DFT results

At the RPBE level, Ru(0001) with adsorbed B2H6 and no other surface species or termination layer (coverage 0.99 per nm², reacted: split into B2H5 (on Ru) and H (on Ru), 2 B-H bonds opened) (remark: the same calculation in r2SCAN+rVV10 missed its lab check) shows an adsorption energy with surface reaction, referenced to the gas-phase molecule (exothermic negative) of -2.29 eV.

According to HSE06 on r2SCAN geometries, an O atom (bonded to 1 In, 1 Ga and 1 Zn; 2.29 Å from the defect) at interstitial H (charge -1; as a hydroxyl; nearest metals Zn at 2.4 Å, In at 2.7 Å, Zn at 2.8 Å, In at 2.9 Å and In at 2.9 Å) in amorphous InGaZnO4 of low density (5.24 g/cm³) (remark: such values missed their lab check; a learned potential made the glass; it may ionize in a larger cell; metals trap two of the electrons, and in HSE06 such forms are almost never as stable as charge +1) has a ¹⁷O quadrupole coupling constant (C_Q) of 5.63 MHz.